Computed values

## Si: silicon with 2 Cu and 1 H added, in charge state −1, structure 07e1ba
PBEsol results
energy from the start: -0.08 eV